Calculated properties

HSE06 ΔSCF on r2SCAN+rVV10 geometries run on amorphous InGaZnO4 bearing 6.9 OH groups per square nanometer, surface In atom (bonded to 4 O, and to Cl of the adsorbate; 1.3 Å below the adsorbate-free surface's top heavy atom) beside reacted HCl (split into Cl (on In) and H (on O)), surface coverage 0.86 nm⁻² (remark: its lab check passed, but had no case like this; one small patch, and a learned potential made the glass; the surface is metastable, as it has a lower form; its calibration, in a metal, may not carry over; other products may be lower) finished: In 3d5/2 core-electron binding energy (CEBE) from the adsorbate-free substrate's vacuum level on a scale anchored to one measured line = 449.73 eV